Simulation summary

rhodium at the Σ5 (210)[001] symmetric tilt grain boundary in bcc molybdenum, on the most open Mo site of the GB, 1 solute/0.89 nm² by r²SCAN (remark: this method missed its lab check) → segregation energy from a substitutional site in bulk Mo (negative if bound) -0.83 eV